compound, space group, case, theory, remark, result
2H-molybdenum diselenide, -, Mo-on-Se antisite, r2SCAN+rVV10 with HSE06 band edges, "The perfect crystal gains by a distortion that a defect or a carrier set off in another calculation, so it is probably unstable at 0 K, and these numbers are for the undistorted form", "ZPL energy for hole capture by the -1 charge state 0.93 eV; Franck–Condon shift for hole capture at charge -1 0.07 eV; vertical emission energy for radiative hole capture by the -1 state 0.86 eV; spectral width of the emission at room temperature (h⁺ capture, initial q = -1) 0.14 eV"
Bi₂BaB₄O₁₀, P2₁/c, "Ba-on-Bi antisite, 4e site (0.27, 0.65, 0.63)", r2SCAN with HSE06 band edges, further charges may be stable, "ZPL (e⁻ capture at q = 0) 3.46 eV; structural relaxation energy after a defect of charge 0 captures an electron 1.24 eV; average phonon energy for electron capture in charge state 0 86 meV; classical electron capture barrier ΔEb (initial charge 0) 1.01 eV; emission peak energy for radiative electron capture in charge state 0 2.23 eV; spectral width of the emission at room temperature (e⁻ capture, initial q = 0) 0.80 eV"